Q: What does RPBE give for hydrogen atom bound to the bare nickel(111) surface (1.20/nm² coverage)?
A: The shortest bond from adsorbate H to surface Ni is 1.72 Å.